First-principles data

We ran sX-LDA on CuZr₂Hf (space group P4/mmm, no. 123) ((001) in-plane biaxial strain of -0.8%) and found that its theoretical band gap is 0.00 eV.

When Cd₃Sb₂ (space group P3̄m1, no. 164) (in the unit cell of In₃Sb₂) is calculated with WC, the theoretical band gap is 0.00 eV.

When TaAgCl₆ (space group R3̄, no. 148) (under 1.5 GPa) is calculated with HSE, the lowest optical phonon at the zone centre (negative if imaginary) is 42.79 cm⁻¹.

When Sn₂Si₃ (space group Imm2, no. 44) is calculated with HSE, the volume is 25.5 Å³ per atom.

We ran HSE on Au₄Fr₄Se₃S (space group Imm2, no. 44) (under 4.5 GPa) and found that its theoretical smallest direct gap is 2.788 eV.

We ran HSE on InGaBAlP₄ (space group Pm, no. 6) (uniaxially strained by -2.4% along [001]) and found that its lowest optical phonon at the zone centre (negative if imaginary) is 68.41 cm⁻¹.

We ran GW (G0W0@HSE06) on AgGaTe2 (space group I-42d) (-1.5% uniaxial strain along [110]) and found that its theoretical band gap is 1.44 eV. Experimentally, unstrained AgGaTe2 (chalcopyrite, I-42d) has a band gap of 1.32 eV (298 K, direct).

When Ga2Al2BP5 (space group R3m) is calculated with r²SCAN, the hole mass (harmonic mean over directions) is 0.289 m_e.

We ran WC on RhLuF₆ (space group R3̄, no. 148) and found that its theoretical band gap is 1.85 eV.

We ran GGA-PBEsol on Cd₂Zn₂SeTe₃ (space group Amm2, no. 38) and found that its lowest optical phonon at the zone centre (negative if imaginary) is 31.03 cm⁻¹.

We ran GGA-PBEsol on LiAu₄ (space group I4/mmm, no. 139) (in the unit cell of Au₄Cu) and found that its resistivity times mean free path, ρλ (along c) is 10.98 10⁻¹⁶ Ω m².

We ran GGA-PBEsol on Zn₄MgSr (space group P6/mmm, no. 191) and found that its formation energy is -0.21 eV per atom.

We ran r²SCAN on Al₂Ti₂Zr (space group P4/mbm, no. 127) and found that its density of states within about 0.2 eV of the Fermi level is 1.000 states/eV per atom.

When ZnCd₃Te₄ (space group Cm, no. 8) is calculated with PBEsol+D3, the formation energy is -0.33 eV per atom.

When CuMoHf₂ (space group P4/mmm, no. 123) is calculated with HSE, the theoretical band gap is 0.00 eV.

When Pb2GeO4 (space group P1) is calculated with rVV10, the bulk modulus is 33 GPa.